When α-alane (aluminium hydride) (-1.5% biaxial strain in the (10-10) plane) is calculated with GGA-PBEsol (remark: without LO-TO splitting), the highest-frequency Γ mode without LO–TO splitting is 1954 1/cm.

We ran GGA-PBE on MoO6W (space group P4/mmm, tetragonal) (at 9 GPa) (remark: without LO-TO splitting) and found that its highest-frequency Γ mode without LO–TO splitting is 1034 1/cm.